InTeI, Sb_Te defect in a sheet, 12.5% Sb-doped; GGA-PBE; height between the outermost atoms 5.430 Å; mean distance from the doped site to its 3 nearest neighbours 2.855 Å; change in area per atom 0.409 %
GeTe, Ga_Ge defect in a sheet, 5.56% Ga-doped; GGA-PBEsol; height between the outermost atoms 3.186 Å; mean distance from the doped site to its 5 nearest neighbours 2.942 Å; change in area per atom -0.321 %
SiP, Si_P^0 defect (site 1 of 3) in a sheet, 36 atoms per supercell; r²SCAN; height between the outermost atoms 4.704 Å; mean outward shift of the defect site's first shell of neighbours 0.085 Å; largest shift of a host atom 0.129 Å
MnBi2Te4, neutral Te-on-Bi antisite in a sheet, 28-atom cell; GGA-PBEsol; height between the outermost atoms 11.20 Å; mean outward shift of the defect site's first shell of neighbours 0.148 Å; largest shift of a host atom 1.094 Å
LiOH (P4/nmm), two-dimensional structure, 4-layer stack; r²SCAN+D3(BJ); height between the outermost atoms 16.04 Å
Y2Se3, V_Y^0 defect in a sheet, 35 atoms per supercell; GGA-PBE; height between the outermost atoms 6.457 Å; mean outward shift of the defect site's first shell of neighbours -0.038 Å; largest shift of a host atom 0.137 Å
GeSb2Se2Te2, neutral Ge-on-Sb antisite (next to 6 Te) in a sheet, 28-atom cell; GGA-PBE; height between the outermost atoms 10.79 Å; mean outward shift of the defect site's first shell of neighbours -0.064 Å; largest shift of a host atom 0.258 Å
ScTeCl, Si_Sc defect in a sheet, 8.33% Si-doped, at an in-plane biaxial strain of +1%; GGA-PBEsol; height between the outermost atoms 3.250 Å; mean distance from the doped site to its 6 nearest neighbours 2.986 Å; change in area per atom 0.000 %